Within DFT-r2SCAN, the (310) facet of Ta3B2 (space group No. 127) is found to have a γ_surf of 3.68 J/m^2.
The (116) facet of orthorhombic SrNi2P2 (spin-paired calculation) was studied in DFT-r2SCAN, where its γ_surf equals 0.88 J/m^2.
The (11-26) facet of RbIn2As2 (space group No. 194) was studied in r2SCAN+rVV10, where its γ_surf equals 0.38 J/m^2.
The (111) surface of Cu2HgGeSe3S (space group Cm) was studied in DFT-r2SCAN, where its γ_surf equals 0.40 J/m^2.
Within DFT-r2SCAN, the (010) facet of SrCaCoN2 (space group No. 12) is found to have a γ_surf of 0.70 J/m^2.
The (061) facet of TaWB (space group No. 63) was studied in DFT-r2SCAN, where its γ_surf equals 3.67 J/m^2.
Within DFT-r2SCAN, the (213) facet of pentaniobium trisilicide (space group No. 140) is found to have a γ_surf of 2.37 J/m^2.
Within r2SCAN+rVV10, the (20-1) surface of CsAs2Te4 (space group P-1) (remark: perhaps lowered by a distortion) is found to have a γ_surf of 0.25 J/m^2.
Within DFT-r2SCAN, the (001) facet of Hf2Zn3 (space group No. 139) is found to have a γ_surf of 1.25 J/m^2.
The (001) facet of YSbTe (space group No. 62) was studied in r2SCAN+rVV10, where its γ_surf equals 0.82 J/m^2.
The (116) facet of LaNb2Ge2 (space group No. 139) was studied in DFT-r2SCAN, where its γ_surf equals 1.64 J/m^2.
Within DFT-r2SCAN, the (001) facet of Ti5Tc3 (space group No. 123) is found to have a γ_surf of 1.61 J/m^2.
Within r2SCAN+D4, the (010) facet of GeSiSe3 (space group No. 14) is found to have a γ_surf of 0.18 J/m^2.
Within DFT-r2SCAN, the (102) facet of Ga3AlP4 (space group No. 121) is found to have a γ_surf of 0.95 J/m^2.
Within r2SCAN+rVV10, the (10-12) facet of W5N6 (space group No. 193) is found to have a γ_surf of 3.17 J/m^2.
Within DFT-r2SCAN, the (20-1) facet of Ca3AgSn3 (space group No. 12) is found to have a γ_surf of 0.55 J/m^2.